| Compound | Case | Method | Remark | Relative enthalpy ΔH (vs. NiAs-type) [meV atom⁻¹] |
|---|---|---|---|---|
| NaCl-type CaTe | under an applied pressure of 1.5 GPa | WC | doubtful: it includes the strain energy of another functional's geometry | -48.41 |